Simulation summary

When ScInS2 in R3m is calculated with PBEsol, the polycrystalline shear modulus in the Voigt-Reuss-Hill approximation is 29.73 GPa, the isotropic Young's modulus in the Voigt–Reuss–Hill (VRH) scheme is 75.19 GPa, the elastic tensor component C11 is 93.02 GPa, the elastic tensor component C12 is 29.11 GPa, the elastic tensor component C13 is 29.54 GPa and the elastic tensor component C33 is 119.2 GPa.
When Ba2SrTe3 in P-3m1 is calculated with optB88-vdW, the average volume per atom is 41.2 Å3/atom.
When Hf2NbSe6 in R-3 is calculated with HSE06+D3(BJ), the average volume per atom is 22.2 Å3/atom.
When Fe2Al in I4/mcm is calculated with r²SCAN (remark: without LO-TO splitting), the maximum zone-center phonon frequency (no LO-TO splitting) is 545 1/cm.